r²SCAN+rVV10 gives BH<sub>3</sub> on a Si(100)-(2×1) slab whose dimer atoms each carry one Cl (molecular adsorption, coverage 0.85 nm⁻²) (remark: at best metastable, as a reacted form is lower in r2SCAN+rVV10) a shortest bond from adsorbate B to surface Cl of 2.13 Å and a largest change in B-H bond length on adsorption of 0.016 Å.